Simulation summary

## C14H20N6NiS4 [P-1, triclinic]
r2SCAN+rVV10 results
stiffness coefficient c45: 1.4 GPa
stiffness coefficient c46: 1.3 GPa
stiffness coefficient c56: -0.6 GPa

## La2HfO5 [Pnma]
r²SCAN results
stiffness coefficient c44: 71.0 GPa
stiffness coefficient c55: 44.4 GPa
stiffness coefficient c66: 62.1 GPa

## Ba2RhIrN2 [Pmmm]
r²SCAN results
stiffness coefficient c44: 29.0 GPa
stiffness coefficient c55: 29.5 GPa
stiffness coefficient c66: 22.5 GPa

## CoSb2F12 [P-1]
r2SCAN+U+rVV10 results
stiffness coefficient c24: 1.3 GPa
stiffness coefficient c25: -0.3 GPa
stiffness coefficient c26: 0.3 GPa
stiffness coefficient c34: 0.1 GPa
stiffness coefficient c35: -2.7 GPa
stiffness coefficient c36: 1.5 GPa

## C3H3N7O3 [P-1, triclinic]
r2SCAN+rVV10 results
stiffness coefficient c45: 1.5 GPa
stiffness coefficient c46: -0.4 GPa
stiffness coefficient c56: -3.9 GPa

## LaFeSi2 [P21/m]
r²SCAN results
stiffness coefficient c11: 187 GPa
stiffness coefficient c12: 65.6 GPa
stiffness coefficient c13: 47.1 GPa
stiffness coefficient c22: 163 GPa
stiffness coefficient c23: 58.9 GPa
stiffness coefficient c33: 160 GPa

## BaFe3(PO4)3 [Imma, orthorhombic]
r2SCAN+U results
stiffness coefficient c44: 42.8 GPa
stiffness coefficient c55: 50.6 GPa
stiffness coefficient c66: 56.4 GPa

## SrZn(OH)4·H2O [P-1, triclinic]
r²SCAN results
stiffness coefficient c24: 7.9 GPa
stiffness coefficient c25: -0.9 GPa
stiffness coefficient c26: 7.2 GPa
stiffness coefficient c34: 4.3 GPa
stiffness coefficient c35: 0.8 GPa
stiffness coefficient c36: -5.0 GPa

## silver dithionate [P21/c, monoclinic]
r²SCAN results
stiffness coefficient c11: 31.8 GPa
stiffness coefficient c12: 16.1 GPa
stiffness coefficient c13: 15.0 GPa
stiffness coefficient c22: 21.8 GPa
stiffness coefficient c23: 9.8 GPa
stiffness coefficient c33: 19.2 GPa

## Ag2ScF5 [Pnma, orthorhombic]
r²SCAN results
stiffness coefficient c44: 26.8 GPa
stiffness coefficient c55: 13.5 GPa
stiffness coefficient c66: 15.1 GPa

## Mn2Pd6Ag [C2/m]
r²SCAN results
stiffness coefficient c44: 75.6 GPa
stiffness coefficient c55: 46.0 GPa
stiffness coefficient c66: 78.7 GPa
stiffness coefficient c15: 25.7 GPa
stiffness coefficient c25: -5.9 GPa
stiffness coefficient c35: -26.5 GPa

## Ba2CuAuO4 [P4/mmm, tetragonal]
r²SCAN results
stiffness coefficient c11: 153 GPa
stiffness coefficient c12: 51.4 GPa
stiffness coefficient c13: 44.9 GPa
stiffness coefficient c33: 105 GPa
stiffness coefficient c44: 19.9 GPa
stiffness coefficient c66: 48.5 GPa

## Cr3Rh7 [C2/m]
r²SCAN results
stiffness coefficient c44: 177 GPa
stiffness coefficient c55: 108 GPa
stiffness coefficient c66: 176 GPa
stiffness coefficient c15: 28.3 GPa
stiffness coefficient c25: 0.8 GPa
stiffness coefficient c35: -31.7 GPa

## Zr6P2O [C2/m]
r²SCAN results
stiffness coefficient c44: 98.8 GPa
stiffness coefficient c55: 84.2 GPa
stiffness coefficient c66: 93.4 GPa
stiffness coefficient c15: -4.6 GPa
stiffness coefficient c25: 6.6 GPa
stiffness coefficient c35: -13.5 GPa

## niobium oxytriiodide [C2, monoclinic]
r2SCAN+rVV10 results
stiffness coefficient c44: 10.7 GPa
stiffness coefficient c55: 5.9 GPa
stiffness coefficient c66: 8.9 GPa
stiffness coefficient c15: 1.8 GPa
stiffness coefficient c25: 0.3 GPa
stiffness coefficient c35: -0.9 GPa

## AuScSnTe3 [P21/m]
r2SCAN+rVV10 results
stiffness coefficient c44: 26.5 GPa
stiffness coefficient c55: 23.6 GPa
stiffness coefficient c66: 2.1 GPa
stiffness coefficient c15: 7.1 GPa
stiffness coefficient c25: -0.3 GPa
stiffness coefficient c35: 5.0 GPa

## La2RuPt3Ge4 [P-4m2, tetragonal]
r²SCAN results
stiffness coefficient c11: 224 GPa
stiffness coefficient c12: 94.7 GPa
stiffness coefficient c13: 112 GPa
stiffness coefficient c33: 200 GPa
stiffness coefficient c44: 70.2 GPa
stiffness coefficient c66: 62.5 GPa

## CrCo5Al4 [P4/mmm, tetragonal]
r²SCAN results
stiffness coefficient c11: 319 GPa
stiffness coefficient c12: 117 GPa
stiffness coefficient c13: 153 GPa
stiffness coefficient c33: 288 GPa
stiffness coefficient c44: 164 GPa
stiffness coefficient c66: 163 GPa

## Cs2Ni2Mo3O12 [P213]
r2SCAN+U results
stiffness coefficient c11: 99.1 GPa
stiffness coefficient c12: 25.2 GPa
stiffness coefficient c44: 29.3 GPa

## LaBiO2Se [P21/m, monoclinic]
r²SCAN results
stiffness coefficient c44: 39.4 GPa
stiffness coefficient c55: 29.8 GPa
stiffness coefficient c66: 2.7 GPa
stiffness coefficient c15: 7.8 GPa
stiffness coefficient c25: -10.7 GPa
stiffness coefficient c35: -7.8 GPa

## Ca5MnSe6 [C2/m, monoclinic]
r2SCAN+rVV10 results
stiffness coefficient c46: 8.1 GPa

## Pd2Cu2Au [C2/m, monoclinic]
r²SCAN results
stiffness coefficient c46: -12.0 GPa

## Fe2CrSe4 [P-1, triclinic]
r²SCAN results
stiffness coefficient c24: -7.9 GPa
stiffness coefficient c25: 2.9 GPa
stiffness coefficient c26: -9.2 GPa
stiffness coefficient c34: 0.2 GPa
stiffness coefficient c35: 15.5 GPa
stiffness coefficient c36: -0.3 GPa

## Pd4Pt3P2 [P-1, triclinic]
r²SCAN results
stiffness coefficient c44: 24.1 GPa
stiffness coefficient c55: 43.7 GPa
stiffness coefficient c66: 70.8 GPa
stiffness coefficient c14: 5.0 GPa
stiffness coefficient c15: -13.6 GPa
stiffness coefficient c16: -3.6 GPa

## SrPt4Si12 [Im-3, cubic]
r²SCAN results
stiffness coefficient c11: 174 GPa
stiffness coefficient c12: 115 GPa
stiffness coefficient c44: 2.7 GPa

## magnesium orthogermanate [Imma, orthorhombic]
r²SCAN results
stiffness coefficient c44: 121 GPa
stiffness coefficient c55: 112 GPa
stiffness coefficient c66: 48.2 GPa

## La4Ga3Ge [Pmm2, orthorhombic]
r²SCAN results
stiffness coefficient c44: 26.9 GPa
stiffness coefficient c55: 21.2 GPa
stiffness coefficient c66: 50.4 GPa

## Rb2MgCdF6 [Fm-3m, cubic]
r²SCAN results
stiffness coefficient c11: 131 GPa
stiffness coefficient c12: 41.2 GPa
stiffness coefficient c44: 31.7 GPa

## La3InTe6 [Cmc21, orthorhombic]
r2SCAN+rVV10 results
stiffness coefficient c44: 14.2 GPa
stiffness coefficient c55: 16.3 GPa
stiffness coefficient c66: 16.2 GPa

## CsCl-type TiRe
r²SCAN results
stiffness coefficient c11: 376 GPa
stiffness coefficient c12: 174 GPa
stiffness coefficient c44: 67.4 GPa

## Ru2AlP [Cmcm, orthorhombic]
r²SCAN results
stiffness coefficient c11: 323 GPa
stiffness coefficient c12: 185 GPa
stiffness coefficient c13: 113 GPa
stiffness coefficient c22: 333 GPa
stiffness coefficient c23: 169 GPa
stiffness coefficient c33: 452 GPa

## BaV(BO3)2 [R-3, rhombohedral]
r2SCAN+U results
stiffness coefficient c15: -11.3 GPa